We ran CCSD(T)//PBE0-D3(BJ) on the gas-phase reaction SiBr(CH3)3 → SiBr(CH3)2 + CH3 (remark: not checked against measurements) and found that its reaction enthalpy at 298 K is 384.3 kJ/mol.